Calculated properties

| crystal | symmetry | method | remark | ΔE_mix vs. P4/mmm HfNbCN and P4/mmm HfNbCP [meV per atom] |
|---|---|---|---|---|
| Hf2Nb2C2PN | I4/mmm | vdW-DF-cx | doubtful: the cell and its end members may not have kept one structure | 56.92 |